Simulation summary

Calculations on a substitutional Gd dopant in c-silicon with hybrid DFT (HSE06) (remark: not converged with the cell's size; a charge may not be stable; unreliable, as a larger cell changes the relaxation energy greatly; not checked against measurements) yield a ⟨ħω⟩ (h⁺ capture, initial q = -1) of 25 meV.
Calculations on Ga-site Ru in zincblende gallium arsenide [F-43m] with DD-RSH-CAM (remark: unreliable, as a larger cell changes the relaxation energy greatly) yield a mean phonon energy ħω for electron capture at q = +1 of 22 meV.
Calculations on Sr on Si's site in zinc-blende GeSi [F-43m] with r2SCAN with HSE06 band edges (remark: not converged with the cell's size; unreliable, as a larger cell changes the relaxation energy greatly) yield a ⟨ħω⟩ (h⁺ capture, initial q = -1) of 20 meV.
Calculations on a substitutional C dopant in t-tellurium with r2SCAN+rVV10 with HSE06 band edges (remark: an unsure finite-size correction; a charge may not be stable; unreliable, as a larger cell changes the relaxation energy greatly; this method missed its lab check on levels) yield a ⟨ħω⟩ (h⁺ capture, initial q = -2) of 16 meV.
Calculations on B-site La in zincblende boron phosphide [F-43m] with hybrid DFT (HSE06) (remark: not converged with the cell's size; unreliable, as a larger cell changes the relaxation energy greatly) yield a mean phonon energy ħω for electron capture at q = +1 of 52 meV.
Calculations on In-site Sr in zincblende indium arsenide [F-43m] with DD-RSH-CAM (remark: unreliable, as a larger cell changes the relaxation energy greatly; this method missed its lab check on levels) yield a ⟨ħω⟩ (h⁺ capture, initial q = -1) of 11 meV.